First-principles data

compound & system & method & remark & result \\
\hline
bare Mo(110) surface & O atom (bonded to 3 Mo of the surface) of reacted MeSO3H (split into CH3OS (on Mo), O (on Mo) and OH (on Mo)), at a coverage of 0.89/nm² & RPBE ΔSCF on r2SCAN+rVV10 geometries & not checked against measurements; other products may be lower & core-level O 1s binding-energy shift (relative to O bonded to S in gaseous MeSO3H, after adding the adsorbate-free surface's work function) -3.62 eV \\
a-In–Ga–Zn–O with cation ratio In:Ga:Zn = 2:2:1 & O atom (of a hydroxyl; neighbours Ga at 1.97 Å (which has 5 O), Zn at 2.08 Å (4 O), In at 2.32 Å (3 O); H at 0.987 Å; 0.99 Å from the defect) at interstitial H (charge -1; as a hydroxyl; nearest metals Ga at 2.4 Å, Zn at 2.4 Å, Ga at 2.6 Å, In at 2.8 Å and Zn at 2.9 Å) & HSE06 ΔSCF on r2SCAN geometries & a learned potential made the glass; it may ionize in a larger cell; metals trap two of the electrons, and in HSE06 such forms are almost never as stable as charge +1; without the cell's charged background, about 0.2 eV higher per unit of positive charge & core-electron binding energy shift ΔCEBE of O 1s from the O mean in the defect-free film 1.70 eV \\
SiO$_2$ on strained Si$_{0.75}$Ge$_{0.25}$(110) lattice-matched in plane to Si & O atom (bonded to 2 Si at 1.64 Å with an angle of 149°; 2.5 Å from the defect's centre; 2.9 Å into the amorphous SiO2 from the interface) at an O vacancy (charge 0; 0.9 Å into the amorphous SiO2 from the interface) in a stack & HSE06 ΔSCF & atoms' shifts narrowly missed their lab check; one small model of the interface & O 1s core-level shift relative to the same atom in the defect-free structure -0.25 eV \\
o-HfO$_2$(100) on a-Al$_2$O$_3$ & O atom (bonded to 2 Al at 1.92 to 1.96 Å and 2 Hf at 2.03 to 2.75 Å; 0.1 Å into the orthorhombic HfO2 from the interface) in a stack & r2SCAN ΔSCF on HSE06 geometries & atoms' shifts narrowly missed their lab check; one small model of the interface & O 1s core-electron binding-energy shift ΔE$_b$ against the site-averaged value inside orthorhombic HfO$_2$ 0.13 eV \\
amorphous HfO2 on amorphous SiO2 & O atom (bonded to 3 Hf at 2.00 to 2.65 Å; 3.8 Å from the defect's centre; 4.2 Å into the amorphous HfO2 from the interface) at a regular Hf atom (as a self-trapping site) (charge -2; 2.0 Å into the amorphous HfO2 from the interface) in a stack & HSE06 ΔSCF & atoms' shifts narrowly missed their lab check; one small model of the interface; includes a wider rearrangement of the stack & O 1s chemical shift from the average binding energy in the bulk-like region of the amorphous HfO$_2$ in the absence of the defect -1.26 eV \\
amorphous InGaZnO4 & O atom (of a hydroxyl; neighbours Ga at 1.95 Å (which has 4 O), In at 2.24 Å (6 O), In at 2.57 Å (5 O); H at 0.969 Å; 0.97 Å from the defect) at interstitial H (charge +1; as a hydroxyl; nearest metals Ga at 2.5 Å, In at 2.6 Å, In at 2.8 Å, Zn at 2.8 Å and Ga at 2.8 Å) & HSE06 ΔSCF on r2SCAN geometries & a learned potential made the glass; without the cell's charged background, about 0.2 eV higher per unit of positive charge & core-electron binding energy shift ΔCEBE of O 1s from the O mean in the defect-free film 1.88 eV \\
a-In–Ga–Zn–O with cation ratio In:Ga:Zn = 1:1:4 & O atom (neighbours Ga at 1.92 Å (which has 4 O), Ga at 1.98 Å (4 O), Zn at 2.06 Å (4 O), Zn at 2.09 Å (4 O); 1.46 Å from the defect) at an O vacancy (charge +2; the missing O was bonded to 1 In, 1 Ga and 2 Zn; nearest metals Zn at 1.7 Å, Zn at 2.1 Å, Ga at 2.3 Å, In at 2.7 Å and Zn at 3.1 Å) & HSE06 ΔSCF on r2SCAN geometries & not checked against measurements; a learned potential made the glass; without the cell's charged background, about 0.2 eV higher per unit of positive charge & core-electron binding energy shift ΔCEBE of O 1s from the O mean in the defect-free film 1.33 eV \\
monoclinic HfO2(010) between W(110) electrodes & O atom (bonded to 3 Hf at 2.09 to 2.27 Å and 1 W at 2.15 Å; 2.1 Å into the monoclinic HfO2(010) from the electrode's outer plane) in a stack & LAK ΔSCF on r2SCAN geometries & atoms' shifts narrowly missed their lab check; one small model of the interface; the shift's zero is unsure by a few tenths of an eV & O 1s core-electron binding energy shift (ΔCEBE), zeroed at the mean 3 to 5.5 Å from the metal in the monoclinic HfO$_2$(010) layer 0.27 eV \\
amorphous In-Ga-Zn oxide (In:Ga:Zn = 1:2:1) & O atom (neighbours Zn at 1.92 Å (which has 4 O), Ga at 1.95 Å (5 O), In at 2.19 Å (5 O), In at 2.22 Å (6 O)), defect-free, quenched sample 3 & LAK ΔSCF on r2SCAN geometries & not checked against measurements; a learned potential made the glass & core-electron binding energy shift ΔCEBE of O 1s from the O mean in the defect-free film -0.39 eV \\
amorphous In-Ga oxide (In:Ga = 3:1) & O atom (neighbours In at 2.10 Å (which has 6 O), In at 2.13 Å (5 O), In at 2.20 Å (6 O), In at 2.48 Å (6 O); 2.49 Å from the defect) at interstitial H (charge -1; as H on metal; nearest metals In at 1.8 Å, In at 2.0 Å, Ga at 2.8 Å, In at 3.0 Å and Ga at 3.7 Å) & LAK ΔSCF on r2SCAN geometries & not checked against measurements; a learned potential made the glass; usually not the lowest form at this charge; without the cell's charged background, about 0.2 eV higher per unit of positive charge & core-electron binding energy shift ΔCEBE of O 1s from the O mean in the defect-free film -0.68 eV \\
monoclinic HfO$_2$ & Mo$_\text{Hf}$, charge +2, atom: O with 1 Mo at 1.85 Å and 2 Hf at 2.21 to 2.28 Å, 1.8 Å from the defect & PBEsol ΔSCF on r2SCAN geometries & such values missed their lab check & O 1s binding energy shift with respect to the corresponding site in the pristine bulk 1.28 eV; O 1s XPS chemical shift vs. the mean of all oxygen sites in the defect-free crystal 1.04 eV \\
all-amorphous HfO$_2$-on-InGaZn$_4$O$_7$ stack & O atom (bonded to 3 Zn at 1.90 to 2.03 Å and 1 Hf at 2.42 Å; 2.6 Å from the defect's centre; 1.2 Å into the amorphous InGaZn4O7 from the interface) at an O vacancy with added NH (charge 0; 1.2 Å into the amorphous InGaZn4O7 from the interface) in a stack & HSE06 ΔSCF & atoms' shifts narrowly missed their lab check; one small model of the interface & O 1s chemical shift from the average binding energy in the bulk-like region of the amorphous InGaZn$_4$O$_7$ in the absence of the defect -0.11 eV \\
HfO$_2$/Ga-terminated GaAs(001) & O atom (bonded to 3 Hf at 2.04 to 2.12 Å; 5.9 Å into the amorphous HfO2 from the interface) in a stack & HSE06 ΔSCF & atoms' shifts narrowly missed their lab check; one small model of the interface & O 1s binding energy shift relative to the average inside the amorphous HfO$_2$ -0.37 eV \\
SiO$_2$ on (110)-oriented Si & O atom (bonded to 2 Si at 1.64 to 1.66 Å with an angle of 130°; 2.5 Å from the defect's centre; 0.9 Å into the amorphous SiO2 from the interface) at interstitial H (charge +1; 1.2 Å into the Si from the interface) in a stack & r2SCAN ΔSCF on HSE06 geometries & atoms' shifts narrowly missed their lab check; one small model of the interface; includes a wider rearrangement of the stack & O 1s chemical shift from the average binding energy in the bulk-like region of the amorphous SiO$_2$ in the absence of the defect -0.07 eV \\
adsorbate-free cubic-phase TaN(100) with structural distortion & O atom (bonded to H and C, and to Ta of the surface; donating an H bond to O) of intact adsorbed hexafluoroacetylacetone (enol), at a coverage of 0.65/nm² & r2SCAN ΔSCF on r2SCAN+rVV10 geometries & not checked against measurements; the thin slab distorts; the surface is metastable, as it has a lower form; the slab is probably too thin, so it may be 0.4 eV off & core-level O 1s binding-energy shift (relative to O bonded to H and C in gaseous Hhfac, after adding the adsorbate-free surface's work function) -3.35 eV; initial-state part of the O 1s shift (relative to O bonded to H and C in gaseous Hhfac, after adding the adsorbate-free surface's work function) -0.93 eV; final-state (screening) part of the O 1s shift (relative to O bonded to H and C in gaseous Hhfac, after adding the adsorbate-free surface's work function) -2.42 eV \\
TiN(001)/amorphous Al$_2$O$_3$/TiN(001) with an excess of 5.2 O atoms nm⁻² & O atom (bonded to 1 H at 1.00 Å and 3 Al at 1.91 to 2.09 Å; bonded to the added H; 3.5 Å into the amorphous Al2O3 from the electrode's outer plane) at interstitial H (2.5 Å into the amorphous Al2O3 from the electrode's outer plane) in a stack & PBEsol ΔSCF on r2SCAN geometries & atoms' shifts narrowly missed their lab check; one small model of the interface; the stack has a lower, rebuilt form & O 1s core-level shift relative to the same atom in the defect-free structure 2.13 eV; ΔE$_B$^initial(O 1s) vs. the same atom without the defect 1.94 eV; final-state (screening) contribution to the O 1s binding energy shift relative to the same atom in the defect-free structure 0.19 eV \\
hydroxylated h-La$_2$O$_3$(0001) with 10.0 OH nm⁻² & surface O atom (bonded to H and 2 La; accepting an H bond from O; level with the surface's top heavy atom) & r2SCAN ΔSCF on r2SCAN+rVV10 geometries & its lab check passed, but had no case like this; one of several forms of this termination; the surface is metastable, as it has a lower form; the substrate's O line converged slowly; a little less sure, as it converged slowly & binding energy offset of the oxygen 1s photoemission peak from the substrate's own peak 2.09 eV; O 1s XPS shift due to final-state effects, measured from the substrate's own peak 1.37 eV \\
diamond (C) & O$_\text{C}$–Sn$_\text{C}$ pair, charge -2, atom: O with 1 C at 1.27 Å and 1 Sn at 1.82 Å, part of the defect & HSE06 ΔSCF on r2SCAN geometries & such values missed their lab check & O 1s BE shift referenced to the O_i defect with charge 0 -4.53 eV \\
Ga-Zn-O in the amorphous phase (Ga:Zn at. ratio 1:5) & hydroxyl's O at interstitial H (charge +1) & HSE06 ΔSCF on r2SCAN geometries & a learned potential made the glass; without the cell's charged background, about 0.2 eV higher per unit of positive charge; some sites include a lasting rearrangement of the glass & average O 1s binding energy shift of 8 sites with respect to the O average in the defect-free film 1.60 eV; O 1s core-level binding energy shift relative to the O average in the defect-free film (minimum over 8 sites) 1.07 eV; O 1s core-level binding energy shift relative to the O average in the defect-free film (maximum over 8 sites) 2.10 eV \\
amorphous Al2O3 on amorphous InGaZnO4 & O atom (bonded to 2 Al at 1.76 to 1.82 Å and 1 Ga at 1.96 Å; 0.9 Å into the amorphous Al2O3 from the interface) in a stack & PBEsol ΔSCF on HSE06 geometries & atoms' shifts narrowly missed their lab check; one small model of the interface; the band offset between the layers probably has the wrong sign & O 1s binding energy shift relative to the average inside the amorphous InGaZnO$_4$ -0.05 eV; O 1s BE shift due to initial-state effects, relative to the average BE inside the a-InGaZnO$_4$ layer -1.08 eV; screening contribution to the O 1s binding energy shift relative to the average in the amorphous InGaZnO$_4$ interior 1.03 eV \\
(111) surface of TiN with a full oxygen overlayer where the next nitrogen layer would lie and hydrogen on every third oxygen atom & O atom (in C5H14AlO; bonded to H, C and Al; donating an H bond to O) of reacted AlMe2(OiPr) (turned into C5H14AlO (with H from the slab, on O)), at a coverage of 1.08/nm² & RPBE ΔSCF on r2SCAN+rVV10 geometries & not checked against measurements; an idealized termination; other products may be lower; the hole is probably overscreened in this small cell & core-level O 1s binding-energy shift (relative to O bonded to C and Al in gaseous AlMe2(OiPr), after adding the adsorbate-free surface's work function) 0.31 eV \\
a-Al$_2$O$_3$/1L-MoS$_2$ heterostructure & O atom (bonded to 2 Al at 1.68 to 1.72 Å with an angle of 119°; 3.1 Å from the defect's centre; 2.1 Å into the amorphous Al2O3 from the interface) at an O dangling bond (backed by two Al) with added H (charge 0; 1.7 Å into the amorphous Al2O3 from the interface) in a stack & HSE06 ΔSCF on HSE06+D3(BJ) geometries & atoms' shifts narrowly missed their lab check; one small model of the interface; includes a wider rearrangement of the stack & O 1s core-level shift relative to the same atom in the defect-free structure -2.09 eV \\
a-In–Ga–Zn–O with cation ratio In:Ga:Zn = 5:1:6 & O atom (neighbours Ga at 1.89 Å (which has 5 O), Zn at 1.94 Å (4 O), Zn at 2.07 Å (5 O), In at 2.21 Å (5 O); 3.53 Å from the defect) at interstitial H (charge -1; as H on metal; nearest metals In at 1.9 Å, In at 1.9 Å, In at 2.8 Å, Zn at 3.0 Å and Zn at 3.2 Å) & LAK ΔSCF on r2SCAN geometries & not checked against measurements; a learned potential made the glass; usually not the lowest form at this charge; without the cell's charged background, about 0.2 eV higher per unit of positive charge & core-electron binding energy shift ΔCEBE of O 1s from the O mean in the defect-free film 0.15 eV \\
a-In–Ga–Zn–O with cation ratio In:Ga:Zn = 3:1:2 & O atom (neighbours Ga at 1.85 Å (which has 4 O), In at 2.03 Å (5 O), In at 2.08 Å (5 O); 3.81 Å from the defect) at interstitial H (charge -1; as H on metal; nearest metals Zn at 1.7 Å, In at 1.9 Å, Ga at 2.4 Å, Zn at 3.2 Å and In at 3.3 Å) & HSE06 ΔSCF on r2SCAN geometries & not checked against measurements; a learned potential made the glass; usually not the lowest form at this charge; without the cell's charged background, about 0.2 eV higher per unit of positive charge & core-electron binding energy shift ΔCEBE of O 1s from the O mean in the defect-free film 0.19 eV \\
a-In–Ga–Zn–O with cation ratio In:Ga:Zn = 1:1:2 & O atom (of a hydroxyl; neighbours Zn at 2.10 Å (which has 4 O), In at 2.18 Å (6 O), In at 2.35 Å (5 O); H at 0.996 Å; 1.0 Å from the defect) at interstitial H (charge +1; as a hydroxyl; nearest metals Zn at 2.2 Å, Zn at 2.5 Å, In at 2.6 Å, In at 2.8 Å and In at 2.8 Å) & HSE06 ΔSCF on r2SCAN geometries & a learned potential made the glass; without the cell's charged background, about 0.2 eV higher per unit of positive charge & core-electron binding energy shift ΔCEBE of O 1s from the O mean in the defect-free film 1.27 eV \\
α-Al$_2$O$_3$ & Si$_\text{Al}$–Si$_\text{Al}$ pair, charge -2, atom: O with 1 Si at 1.64 Å and 2 Al at 1.84 to 1.85 Å, 1.6 Å from the defect & r2SCAN ΔSCF & such values missed their lab check & binding-energy shift of the O 1s photoemission peak from its position in the defect-free material -0.18 eV; initial-state term of ΔE$_B$(O 1s) (defective minus perfect crystal) -0.22 eV; screening contribution to the O 1s binding-energy shift with respect to the pristine crystal 0.04 eV \\
bixbyite In$_2$O$_3$ & Hf$_\text{In}$, charge +1, on the In site with 6 O at 2.13 to 2.23 Å, atom: O with 1 Hf at 2.08 Å and 3 In at 2.19 to 2.30 Å, 2.1 Å from the defect & r2SCAN ΔSCF & such values missed their lab check & binding-energy shift of the O 1s photoemission peak from its position in the defect-free material 0.62 eV; initial-state term of ΔE$_B$(O 1s) (defective minus perfect crystal) 0.52 eV; screening contribution to the O 1s binding-energy shift with respect to the pristine crystal 0.10 eV \\
SiO$_2$ on InGaZnO$_4$ (both amorphous, model 2) & O atom (bonded to 1 Si at 1.60 Å and 1 Zn at 1.91 Å with an angle of 124°; 3.2 Å from the defect's centre; 0.1 Å into the amorphous SiO2 from the interface) at an O vacancy with added 2 F (charge 0; 1.5 Å into the amorphous InGaZnO4 from the interface) in a stack & PBEsol ΔSCF on HSE06 geometries & atoms' shifts narrowly missed their lab check; one small model of the interface; includes a wider rearrangement of the stack & O 1s core-level shift relative to the same atom in the defect-free structure -0.65 eV; ΔE$_B$^initial(O 1s) vs. the same atom without the defect -0.83 eV; final-state (screening) contribution to the O 1s binding energy shift relative to the same atom in the defect-free structure 0.18 eV \\
α-cristobalite SiO$_2$(101) slab with single (Q3) silanols at a coverage of 4.9 nm⁻² & O atom (in C4H12NO3Si; bonded to C and O) of the adsorbed product of the step O-SiMe2(NMe2)* + O3 → O-SiMe2(NMeCH2-OOOH)* (earlier: SiMe2(NMe2)2 binds at O-H and loses NMe2 as HNMe2), at a coverage of 0.61/nm² & r2SCAN ΔSCF on r2SCAN+rVV10 geometries & not checked against measurements; the product may have lower forms; less sure, as electrons probably drifted into a level that the hole pulls down & O 1s core-level shift with respect to O bound to another O in gaseous O$_3$ -2.33 eV; final-state contribution to the O 1s core-level shift relative to O bonded to O in gas-phase O$_3$ -1.73 eV \\
amorphous Ga$_2$O$_3$ & O atom (neighbours Ga at 1.88 Å (which has 5 O), Ga at 1.89 Å (5 O), Ga at 1.91 Å (5 O)), undefected host, quenched structure no. 4 & r2SCAN ΔSCF & not checked against measurements; a learned potential made the glass & core-electron binding energy shift ΔCEBE of O 1s from the O mean in the defect-free film 0.06 eV \\
amorphous In-Ga oxide (In:Ga = 1:1) & O atom (neighbours Ga at 1.81 Å (which has 4 O), Ga at 1.83 Å (4 O), In at 2.19 Å (6 O); 1.63 Å from the defect) at an O vacancy (charge +2; the missing O was bonded to 1 In and 3 Ga; nearest metals In at 2.0 Å, Ga at 2.3 Å, Ga at 2.5 Å, Ga at 2.6 Å and Ga at 2.9 Å) & r2SCAN ΔSCF & not checked against measurements; a learned potential made the glass; without the cell's charged background, about 0.2 eV higher per unit of positive charge & core-electron binding energy shift ΔCEBE of O 1s from the O mean in the defect-free film 0.46 eV \\
bare Cu(111) & O atom (bonded to H and C, and to Cu of the surface; donating an H bond to O) of intact adsorbed hexafluoroacetylacetone (enol), coverage 1.14 per nm² & RPBE ΔSCF on r2SCAN+rVV10 geometries & not checked against measurements & core-level O 1s binding-energy shift (relative to O bonded to H and C in gaseous Hhfac, after adding the adsorbate-free surface's work function) -3.28 eV \\